Simulation summary

With r2SCAN, we obtain for I-doped ZnO (P63mc, 6.25% of O sites substituted, 2.6×10²¹ cm⁻³) (without spin-orbit coupling, periodic arrangement of neutral dopant atoms, undoped bulk r2SCAN cell dimensions) (remark: the same calculation in HSE06 missed its lab check) a calculated band gap change of the undoped host at the same electron concentration in a jellium background of -0.057 eV, an absorption-edge blueshift for the pristine host with as many added electrons and a uniform compensating background of 1.958 eV, an optical effective mass of the undoped host with the same number of electrons added in a jellium background of 0.583 m_0 and a Drude plasma frequency of the pristine host with the same electron concentration and a uniform compensating background of 2.50 eV.

Calculations on the R3m phase of InGaZnO₄ with germanium impurities occupying 6.25% of the gallium lattice sites (7.7×10²⁰ per cm³) (Ga and Zn ordered into separate layers, periodic impurities in the neutral charge state, lattice vectors from r2SCAN before doping, SOC off) with TASK on r2SCAN geometries (remark: the same calculation in HSE06 missed its lab check) yield a calculated band gap change of the undoped host at the same electron concentration in a jellium background of -0.023 eV, an absorption-edge blueshift for the pristine host with as many added electrons and a uniform compensating background of 0.906 eV, an optical effective mass of the undoped host with the same number of electrons added in a jellium background of 0.399 m_0 and a Drude plasma frequency of the pristine host with the same electron concentration and a uniform compensating background of 1.63 eV.